Calculated properties

When tetragonal CaAl2HfO6 (P4/mmm) is calculated with r2SCAN+rVV10, the bulk modulus is 224 GPa.

When La4Zr3O12 (R-3) (+1.5% shear strain between [11-20] and [0001]) is calculated with DFT-PBEsol, the hole mass (harmonic mean over directions) is 1.099 m_e, the energy relative to the unstrained cell is 0.737 meV/atom and the shear stress is 1.178 GPa.